Computed values

## an adlayer of CH3 on Co/Si-terminated CoSi2(110), 1.21 nm² cell
rev-vdW-DF2 results
work function at an adsorbate density of 11.5 nm⁻²: 3.84 eV
average net Bader charge on each adsorbate at 11.5 nm^-2: -0.59 e